* cleavage of the Ge–Si bond by aqueous HF2⁻ in the GeH2(OH)-SiH3 cluster model of SiGe, 3 extra explicit H2O, [etchant] = 1 M, direct route, no adduct: PBE0-D3(BJ)/SMD//B3LYP-D4 (remark: this method missed its lab check; the change with temperature is unreliable; ωB97M-V's barriers for Ge and SiGe are far above those from measured etch rates) log₁₀(k_TST/s⁻¹) per bond (80 °C, [etchant] = 1 M) -9.8